Calculated properties

Within LDA on r2SCAN+rVV10 geometries, a freestanding (011)-oriented Hf0.5Zr0.5O2 thin film 3 cation layers thick, cut from the ferroelectric orthorhombic Pca2_1 phase (clean slab, c as the polar axis, Hf layers alternating with Zr layers, sides named by the initial, as-cut polarization) (remark: not checked against measurements) is found to have an E_rel of the parent crystal (reference: bulk monoclinic P21/c) of 43.3 meV per cation.
a free-standing (101) film of 6 cation layers cut from tetragonal (P42/nmc) HfO2 (indexed on a 3.6 × 3.6 × 5.2 Å cell, 1×2 cell, bare) was studied in PBEsol on r2SCAN+rVV10 geometries (remark: not checked against measurements), where its E_rel of the parent crystal (reference: bulk monoclinic P21/c) equals 134.8 meV per cation.
a free-standing (111) slab of nonpolar orthorhombic (Pbcn) ZrO2 with 5 cation layers (indexed with a = 5.0 Å, b = 5.6 Å, c = 5.2 Å, slab cell relaxed in plane, per-area values normalized to the as-cut area, no adsorbates) was studied in LDA on r2SCAN+rVV10 geometries (remark: not checked against measurements), where its E_rel of the parent crystal (reference: bulk monoclinic P21/c) equals 198.1 meV per cation.